r²SCAN gives Sn2Pd3Rh [Pmc21] an electric field gradient V_zz at Rh of -4.13 ×10²¹ V/m² and a (V_xx − V_yy)/V_zz at the Rh site of 0.57.
r²SCAN predicts that AlInHfSc [P4mm] has an electric field gradient V_zz at Al of -2.78 ×10²¹ V/m², a (V_xx − V_yy)/V_zz at the Al site of 0.00, an Al quadrupolar coupling constant C_Q (absolute value) of 9.87 MHz and a highest Al NQR frequency of 2.96 MHz.
r²SCAN predicts that In6Au3Sr [P21/m] has an electric field gradient V_zz at Sr of 4.64 ×10²¹ V/m², a (V_xx − V_yy)/V_zz at the Sr site of 0.41, a Sr quadrupolar coupling constant C_Q (absolute value) of 34.2 MHz and a highest Sr NQR frequency of 5.63 MHz.
r2SCAN+rVV10 gives Cs2Ag2VTe4 [C222] an electric field gradient V_zz at Cs of -3.92 ×10²¹ V/m², a (V_xx − V_yy)/V_zz at the Cs site of 0.62, a Cs quadrupolar coupling constant C_Q (absolute value) of 0.325 MHz, a highest Cs NQR frequency of 0.067 MHz, an electric field gradient V_zz at V of 3.79 ×10²¹ V/m² and a (V_xx − V_yy)/V_zz at the V site of 0.07.
r²SCAN gives ZrNi8Au3 [R3m] an electric field gradient V_zz at Zr of 0.02 ×10²¹ V/m².
r2SCAN+rVV10 predicts that barium zirconium selenide [Pnma] has an electric field gradient V_zz at Ba of 3.75 ×10²¹ V/m², a (V_xx − V_yy)/V_zz at the Ba site of 0.84, a Ba quadrupolar coupling constant C_Q (absolute value) of 21.4 MHz, a highest Ba NQR frequency of 11.9 MHz, an electric field gradient V_zz at Zr of 1.18 ×10²¹ V/m² and a (V_xx − V_yy)/V_zz at the Zr site of 0.23.
r2SCAN+U predicts that SrMn7O12 [Im-3] has an electric field gradient V_zz at Sr of 0.00 ×10²¹ V/m², an electric field gradient V_zz at O of -8.30 ×10²¹ V/m², a (V_xx − V_yy)/V_zz at the O site of 0.58, an O quadrupolar coupling constant C_Q (absolute value) of 5.14 MHz and a highest O NQR frequency of 1.46 MHz.
r²SCAN gives Al6Au3Sr2 [P-62m] an electric field gradient V_zz at Sr of -1.31 ×10²¹ V/m², a (V_xx − V_yy)/V_zz at the Sr site of 0.00, a Sr quadrupolar coupling constant C_Q (absolute value) of 9.66 MHz and a highest Sr NQR frequency of 1.61 MHz.
r2SCAN+rVV10 predicts that Tl3Bi2PuSe6 [C2/m] has an electric field gradient V_zz at Bi of -4.28 ×10²¹ V/m², a (V_xx − V_yy)/V_zz at the Bi site of 0.01, a Bi quadrupolar coupling constant C_Q (absolute value) of 43.7 MHz and a highest Bi NQR frequency of 7.28 MHz.
r²SCAN gives Ga4Ag [Cmcm] an electric field gradient V_zz at Ag of -0.65 ×10²¹ V/m² and a (V_xx − V_yy)/V_zz at the Ag site of 0.34.
r²SCAN predicts that La2CoZnN [P4/mmm] has an electric field gradient V_zz at La of -24.5 ×10²¹ V/m², a (V_xx − V_yy)/V_zz at the La site of 0.04, a La quadrupolar coupling constant C_Q (absolute value) of 122 MHz, a highest La NQR frequency of 26.2 MHz, an electric field gradient V_zz at Co of -8.29 ×10²¹ V/m² and a (V_xx − V_yy)/V_zz at the Co site of 0.00.
r2SCAN+rVV10 predicts that La6Ge2SbSe3 [C2/m] has an electric field gradient V_zz at Ge of 0.97 ×10²¹ V/m², a (V_xx − V_yy)/V_zz at the Ge site of 0.43, a Ge quadrupolar coupling constant C_Q (absolute value) of 4.61 MHz, a highest Ge NQR frequency of 0.757 MHz, an electric field gradient V_zz at Sb of 2.37 ×10²¹ V/m² and a (V_xx − V_yy)/V_zz at the Sb site of 0.62.
r2SCAN+rVV10 predicts that AgLaBaTe2S [Cmcm] has an electric field gradient V_zz at S of 5.91 ×10²¹ V/m², a (V_xx − V_yy)/V_zz at the S site of 0.74, a S quadrupolar coupling constant C_Q (absolute value) of 9.91 MHz and a highest S NQR frequency of 5.38 MHz.
r2SCAN+U predicts that βI-lithium cobalt silicate has an electric field gradient V_zz at Co of -1.54 ×10²¹ V/m², a (V_xx − V_yy)/V_zz at the Co site of 0.27, a Co quadrupolar coupling constant C_Q (absolute value) of 15.6 MHz, a highest Co NQR frequency of 3.32 MHz, an electric field gradient V_zz at Si of 0.31 ×10²¹ V/m² and a (V_xx − V_yy)/V_zz at the Si site of 0.67.
r2SCAN+U predicts that Cs2UI2Cl4 [I4/mmm] has an electric field gradient V_zz at Cs of 2.55 ×10²¹ V/m², a (V_xx − V_yy)/V_zz at the Cs site of 0.00, a Cs quadrupolar coupling constant C_Q (absolute value) of 0.211 MHz, a highest Cs NQR frequency of 0.045 MHz, an electric field gradient V_zz at I of 10.8 ×10²¹ V/m² and a (V_xx − V_yy)/V_zz at the I site of 0.00.
r²SCAN predicts that YErO2Te [P21/m] has an electric field gradient V_zz at Y of 6.04 ×10²¹ V/m², a (V_xx − V_yy)/V_zz at the Y site of 0.26, an electric field gradient V_zz at Te of 5.04 ×10²¹ V/m² and a (V_xx − V_yy)/V_zz at the Te site of 0.76.